BeZr2O5 [P21/c]
functional: r2SCAN
formation energy: -3.40 eV atom⁻¹

TaGe [Cmcm]
functional: r2SCAN
formation energy: -0.06 eV atom⁻¹

CsFeO2 [I-42d]
functional: r2SCAN
formation energy: -1.79 eV atom⁻¹

AgAu7Ir4W4Se24 [P21/m], no spin
functional: r2SCAN+rVV10
formation energy: -0.28 eV atom⁻¹

Na4ZnNiO3 [P4/mmm]
functional: r2SCAN
formation energy: -1.03 eV atom⁻¹

TiSiOF6 [P21/c]
functional: r2SCAN+rVV10
formation energy: -3.39 eV atom⁻¹

Ba2PtHfO6 [P63/mmc]
functional: r2SCAN
formation energy: -2.71 eV atom⁻¹

Co2GaTaS6 [P3m1]
functional: r2SCAN+rVV10
formation energy: -0.77 eV atom⁻¹

InGeTe3 [R-3]
functional: r2SCAN+rVV10
formation energy: -0.27 eV atom⁻¹

MnIr3 [P63/mmc]
functional: r2SCAN
formation energy: -0.20 eV atom⁻¹

SnGeO4 [Pbcn]
functional: r2SCAN+rVV10
formation energy: -1.93 eV atom⁻¹

Rb4MgCr3Cl12 [Im-3]
functional: r2SCAN+rVV10
formation energy: -1.96 eV atom⁻¹

SiSe3 [P21]
functional: r2SCAN+rVV10
formation energy: -0.34 eV atom⁻¹

Na6Ta3Cl13 [Fm-3m]
functional: r2SCAN
formation energy: -1.72 eV atom⁻¹

Ba5CuC2O2 [Immm]
functional: r2SCAN
formation energy: -1.06 eV atom⁻¹

TaOsC [P3]
functional: r2SCAN
formation energy: -0.31 eV atom⁻¹